Au2Al, (110) film, about 8 Å thick, with In for the outermost Al by HSE → work function 4.2 eV
(001) Y2SnTe4 surface in C2/m, 20.3 Å thick by HSE12s+SOC → E_vac − E_VBM 5.3 eV
D03 Mg3Tb by r²SCAN → largest local spin magnetic moment μ_spin 5.780 Bohr magnetons
SnS2 in I-42d, antimony-for-tin substitution, 1/10 substitution by r²SCAN → total spin magnetic moment of the cell 0.999 Bohr magnetons, largest local spin magnetic moment μ_spin 0.137 Bohr magnetons